hexagonal zirconium monoxide by r2SCAN => work of adhesion to Al(001) by r2SCAN 1.96 J/m²
SrTi2Sb2O in P4/mmm, partner: Al(001), face: (0 0 1) by r2SCAN => work of adhesion to Al(001) by r2SCAN 0.53 J/m², wetting ratio with Al(001) by r2SCAN 0.248, energy of the interface with Al(001) by r2SCAN 1.08 J/m²